Calculated properties

## Ba2Pd4InGe3 in P-4m2
r²SCAN results
ε1 at 633 nm: -9.9
ε2 at 633 nm: 14

## ScRh3Al2 in P-3m1
r²SCAN results
ε1 at 633 nm: -2.3
ε2 at 633 nm: 20

## NiPd5Se8 in F-43m
r²SCAN results
ε1 at 633 nm: -9.0
ε2 at 633 nm: 18

## ScHf2Ni3 in P4/mmm
r²SCAN results
ε1 at 633 nm: 2.3
ε2 at 633 nm: 9.5

## LiSn in P2/m
r²SCAN results
ε1 at 633 nm: -13
ε2 at 633 nm: 18

## SrAg4Au in F-43m
r²SCAN results
ε1 at 633 nm: -11
ε2 at 633 nm: 12

## Pd7ZnAs2 in I4/mmm
r²SCAN results
ε1 at 633 nm: -6.6
ε2 at 633 nm: 17

## Hf2Au6Zn in C2/m
r²SCAN results
ε1 at 633 nm: 2.8
ε2 at 633 nm: 18

## Sc3Ir2Zn3 in P-62m
r²SCAN results
ε1 at 633 nm: -7.5
ε2 at 633 nm: 16

## Mg2Ag2Zn15 in R-3m
r²SCAN results
ε1 at 633 nm: -17
ε2 at 633 nm: 34

## La2AgAu3Sn4 in P-4m2
r²SCAN results
ε1 at 633 nm: -0.10
ε2 at 633 nm: 21

## Hf6Ru7Ga16 in Fm-3m
r²SCAN results
ε1 at 633 nm: -3.6
ε2 at 633 nm: 16

## Sr2Pd4Ga3Si in P-4m2
r²SCAN results
ε1 at 633 nm: -14
ε2 at 633 nm: 12

## Ba2CaPtO6 in Fm-3m
r²SCAN results
ε1 at 633 nm: 0.62
ε2 at 633 nm: 2.3

## PdTi4S8 in C2/m
r²SCAN results
ε1 at 633 nm: 4.2
ε2 at 633 nm: 12

## Ca2Rh3CuSb4 in P-4m2
r²SCAN results
ε1 at 633 nm: -4.3
ε2 at 633 nm: 8.4

## ordered Hg0.75Cd0.25H in Immm
r2SCAN+rVV10 results
ε1 at 633 nm: 3.7
ε2 at 633 nm: 5.4

## Sr2Ir2InSi in P4mm
r²SCAN results
ε1 at 633 nm: 1.7
ε2 at 633 nm: 14

## Cu2Si in Cmcm
r²SCAN results
ε1 at 633 nm: -7.4
ε2 at 633 nm: 23

## ZrZn in Pnma
r²SCAN results
ε1 at 633 nm: 1.4
ε2 at 633 nm: 21

## SrRhPt2Ga4 in R-3m
r²SCAN results
ε1 at 633 nm: -0.28
ε2 at 633 nm: 15

## Ta2NiB2 in Immm
r²SCAN results
ε1 at 633 nm: 2.6
ε2 at 633 nm: 18

## UNH in R-3m
r²SCAN results
ε1 at 633 nm: 3.9
ε2 at 633 nm: 3.5

## Mn7AuN2 in P4/mmm
r²SCAN results
ε1 at 633 nm: 6.2
ε2 at 633 nm: 16

## La2RhCu3 in Pmm2
r²SCAN results
ε1 at 633 nm: -2.8
ε2 at 633 nm: 22

## YZrPd6 in P4/mmm
r²SCAN results
ε1 at 633 nm: 33
ε2 at 633 nm: 30

## Ni2RhIr2 in P-3m1
r²SCAN results
ε1 at 633 nm: -23
ε2 at 633 nm: 30

## PdInTe in F-43m
r²SCAN results
ε1 at 633 nm: 21
ε2 at 633 nm: 12

## La2Pt3CuSn4 in P-4m2
r²SCAN results
ε1 at 633 nm: 0.76
ε2 at 633 nm: 16

## Mg6Ir in Cmcm
r²SCAN results
ε1 at 633 nm: -12
ε2 at 633 nm: 17

## LaAu2In in P63/mmc
r²SCAN results
ε1 at 633 nm: -4.3
ε2 at 633 nm: 12

## Sc5Ni2Ru in I4/mcm
r²SCAN results
ε1 at 633 nm: 2.6
ε2 at 633 nm: 22